Calculated properties

At the PET-OMat-S (machine-learned potential) level, ordered Hf$_{0.75}$Ti$_{0.25}$N [P2$_1$/m, #11] ((100) plane strained biaxially by -2.4%) shows an atomic volume of 11 Å³ per atom.